First-principles data

According to HSE06, the (010) surface of Hf2ZnSi (P21/m) (9.2 Å film) (remark: doubtful: it includes the strain energy of another functional's geometry) has a surface formation energy of 2.19 J/m2.